Calculated properties

formula; theory; volume per atom [Å³/atom]
G-phase Al12Mn; DFT-PBEsol; 15.7